First-principles data

optPBE-vdW gives Ni6PtPdMn4 (C2/m) (remark: doubtful: it includes the strain energy of another functional's geometry) an energy relative to the composition-weighted average of Mn2PtNi3 and Mn2PdNi3 in their Cmmm forms of -1.509 meV atom⁻¹.